{"formula": "Sr3AgSn3", "sg": "C2/m", "xc": "DFT (PBEsol)", "E_f [eV/atom]": -0.6}
{"formula": "Ba2SiS4", "sg": "P2_1/m, #11", "xc": "r²SCAN+rVV10", "E_f [eV/atom]": -1.9}
{"formula": "VHf16Sc7N16", "sg": "Fmmm, #69", "case": "NM calculation", "xc": "r2SCAN meta-GGA", "E_f [eV/atom]": -1.5}
{"formula": "Ge3P4", "sg": "P-43m, #215", "xc": "r2SCAN meta-GGA", "E_f [eV/atom]": 0.0}
{"formula": "ZrSbSe", "sg": "Pnma", "xc": "r2SCAN meta-GGA", "E_f [eV/atom]": -0.9}
{"formula": "ZnFe3Sb8", "sg": "P2/m, #10", "xc": "r2SCAN meta-GGA", "E_f [eV/atom]": 0.1}
{"formula": "Hf4CdGa10Al", "sg": "P4mm", "xc": "r²SCAN+rVV10", "E_f [eV/atom]": -0.4}
{"formula": "GaCoFe3", "sg": "R-3m, #166", "xc": "r²SCAN+rVV10", "E_f [eV/atom]": -0.1}
{"formula": "Ca5Pb2HgBr16", "sg": "Cm", "xc": "HSEsol", "E_f [eV/atom]": -1.7}
{"formula": "Al3Ta12C8", "sg": "P6_3/mcm, #193", "xc": "r2SCAN meta-GGA", "E_f [eV/atom]": -0.7}
{"formula": "UH3CPO5", "sg": "P-1, #2", "xc": "r²SCAN+rVV10", "E_f [eV/atom]": -1.9}
{"formula": "W2Ba3O9", "sg": "R-3m, #166", "xc": "r2SCAN meta-GGA", "E_f [eV/atom]": -2.9}
{"formula": "Ga7Mg8BiAg16F56", "sg": "C2/m, #12", "xc": "r2SCAN meta-GGA", "E_f [eV/atom]": -2.5}
{"formula": "Pb2Pd", "sg": "I4/mcm, #140", "case": "NM calculation", "xc": "r2SCAN meta-GGA", "E_f [eV/atom]": -0.2}
{"formula": "CaGeN2", "sg": "I-42d", "xc": "r²SCANh", "E_f [eV/atom]": -0.8}
{"formula": "InSb3Te6", "sg": "R3m, #160", "xc": "HSE06+D3", "E_f [eV/atom]": -0.2}
{"formula": "V5CuO12", "sg": "C2, #5", "xc": "r²SCAN+U", "E_f [eV/atom]": -2.2}
{"formula": "Sc2MoO6", "sg": "P42/mnm", "xc": "r2SCAN meta-GGA", "E_f [eV/atom]": -3.1}
{"formula": "Sc4SbS3", "sg": "C2/m, #12", "xc": "r²SCAN+rVV10", "E_f [eV/atom]": -1.8}
{"formula": "Ni7Fe2Ho3", "sg": "R-3m, #166", "xc": "r2SCAN meta-GGA", "E_f [eV/atom]": -0.4}
{"formula": "Co21Re2B6", "sg": "Fm-3m, #225", "xc": "r2SCAN meta-GGA", "E_f [eV/atom]": -0.1}
{"formula": "InCa", "sg": "I4/mmm, #139", "xc": "r2SCAN meta-GGA", "E_f [eV/atom]": -0.6}
{"formula": "MoAl2", "sg": "P6222", "xc": "r2SCAN meta-GGA", "E_f [eV/atom]": -0.2}
{"formula": "Ga3SiCN3", "sg": "Pm, #6", "xc": "HSE06 hybrid DFT", "E_f [eV/atom]": -0.5}
{"formula": "Ti5Na4O12", "sg": "C2/m, #12", "xc": "r2SCAN meta-GGA", "E_f [eV/atom]": -2.9}
{"formula": "SnAl2O5", "sg": "C2/c, #15", "xc": "r²SCAN+rVV10", "E_f [eV/atom]": -2.8}
{"formula": "MgLiBO3", "sg": "P-6, #174", "xc": "r²SCAN+U", "E_f [eV/atom]": -2.8}
{"formula": "Mg2SCl2", "sg": "P-3m1, #164", "xc": "r2SCAN meta-GGA", "E_f [eV/atom]": -2.0}
{"formula": "TiBe15S16", "sg": "I-43m, #217", "xc": "r2SCAN meta-GGA", "E_f [eV/atom]": -1.2}
{"formula": "InNi4Sb", "sg": "Cmcm, #63", "xc": "r2SCAN meta-GGA", "E_f [eV/atom]": -0.1}
{"formula": "SnNaSbTe3", "sg": "Imm2, #44", "xc": "r²SCAN+rVV10", "E_f [eV/atom]": -0.4}
{"formula": "Cd5TeS4", "sg": "Cm, #8", "xc": "HSE06 hybrid DFT", "E_f [eV/atom]": -0.7}